DD-r2SCANH with spin-orbit coupling predicts that Zr$_2$SnO$_6$ in C2/m has an excess of the least direct gap over the band gap by DD-r2SCANH of 0.17 eV. DD-r2SCANH with spin-orbit coupling gives Li$_2$MgZrS$_4$ in C2/m an excess of the least direct gap over the band gap by DD-r2SCANH of 0.00 eV. DD-r2SCANH with spin-orbit coupling predicts that LuScS$_3$ in R3c has an excess of the least direct gap over the band gap by DD-r2SCANH of 0.18 eV. DD-r2SCANH gives potassium trichloride in C2/m an excess of the least direct gap over the band gap by DD-r2SCANH of 0.04 eV. DD-r2SCANH with spin-orbit coupling gives TlSrPS$_4$ in Pnma an excess of the least direct gap over the band gap by DD-r2SCANH of 0.00 eV. DD-r2SCANH with spin-orbit coupling gives monoclinic InGaO$_3$ in C2/m an excess of the least direct gap over the band gap by DD-r2SCANH of 0.06 eV. DD-r2SCANH with spin-orbit coupling predicts that Li$_2$WO$_3$(TeO$_3$) in R3 has an excess of the least direct gap over the band gap by DD-r2SCANH of 0.13 eV. DD-r2SCANH with spin-orbit coupling predicts that calcium iodide in Fd$\bar{3}$m has an excess of the least direct gap over the band gap by DD-r2SCANH of 0.00 eV. DD-r2SCANH with spin-orbit coupling predicts that ThGeO4 in I41/a has an excess of the least direct gap over the band gap by DD-r2SCANH of 0.00 eV. DD-r2SCANH gives BeCN$_2$ in Pc an excess of the least direct gap over the band gap by DD-r2SCANH of 0.00 eV. DD-r2SCANH with spin-orbit coupling predicts that fluorite-type mercuric fluoride has an excess of the least direct gap over the band gap by DD-r2SCANH of 0.00 eV. DD-r2SCANH with spin-orbit coupling gives IrPS in P2$_1$3 an excess of the least direct gap over the band gap by DD-r2SCANH of 0.54 eV. DD-r2SCANH predicts that alpha-cristobalite SiO2 in P41212 has an excess of the least direct gap over the band gap by DD-r2SCANH of 0.00 eV. DD-r2SCANH with spin-orbit coupling gives PtP2H2 in Pbca an excess of the least direct gap over the band gap by DD-r2SCANH of 0.00 eV. DD-r2SCANH with spin-orbit coupling gives Ba$_2$ScHO$_3$ in I4mm an excess of the least direct gap over the band gap by DD-r2SCANH of 0.13 eV.